Computed values

Calculations on a short-circuited asymmetric capacitor of tetragonal BaTiO₃ (001) (P4mm) on SrRuO₃(001) with SrO termination, topped by Pt(001) (17 cation planes ending in TiO₂, cubic perovskite SrRuO₃ and fcc Pt electrodes coherently matched to the film, abrupt single-domain model, P pointing from the top interface toward the bottom) with PBEsol on r2SCAN+rVV10 geometries (remark: the same calculation in HSE06 missed its lab check; sensitive to spin; a band edge is near the Fermi level in r2SCAN+rVV10, so carriers may spill into the film) yield an electron injection barrier at the electrode from which the polarization points away of 0.26 eV, an electron Schottky barrier height with polarization pointing toward the interface of 0.00 eV, a hole barrier height for polarization directed away from the interface of 1.56 eV and a p-type SBH (polarization into the interface) of 1.82 eV.

Calculations on an O atom (bonded to 2 Ga and 1 Zn; 3.06 Å from the defect) at interstitial H (charge -1; as H on metal; nearest metals Zn at 1.7 Å, Zn at 1.9 Å, Zn at 2.0 Å, Zn at 3.1 Å and Zn at 3.4 Å) in amorphous In-Ga-Zn oxide (In:Ga:Zn = 1:3:6) with HSE06 on r2SCAN geometries (remark: such values missed their lab check; a learned potential made the glass; usually not the lowest form at this charge; includes a lasting rearrangement of the glass) yield a ¹⁷O NMR quadrupolar coupling parameter C_Q of 4.87 MHz.

Calculations on crystalline GaSb (F-43m) containing 6.25 Ge_Ga impurities per hundred Ga sites (1.1×10²¹ cm⁻³) (ordered neutral dopants, r2SCAN+rVV10 lattice parameters of the pristine host, spin-orbit coupling neglected) with HSE06 on r2SCAN geometries (remark: not checked against measurements) yield a height of the Fermi level above the conduction band bottom for rigid-band doping of the pure crystal to the same free-electron density of 0.633 eV and a g(EF) of the undoped host in the rigid-band model at equal electron concentration of 6.3e+21 per eV per cm³.

Calculations on migration of the tin interstitial in tetragonal molybdenum disilicide [I4/mmm, no. 139] with PBEsol on r2SCAN geometries (remark: not checked against measurements) yield a barrier to migration parallel to the (001) plane of 2.66 eV.